DFT results

L12 TaIr$_{3}$ (space group Pm$\bar{3}$m), Nb incorporated on the Ta sublattice, on 1 of 8 sublattice sites by DFT (PBEsol) -> density of states within about 0.4 eV of the Fermi level 0.415 states/eV per atom
rhombohedral copper disulphide (space group R$\bar{3}$m), neutral antisite S on the Cu sublattice, periodic cell with 24 atoms by r2SCAN+D3(BJ) -> density of states within about 0.4 eV of the Fermi level 0.346 states/eV per atom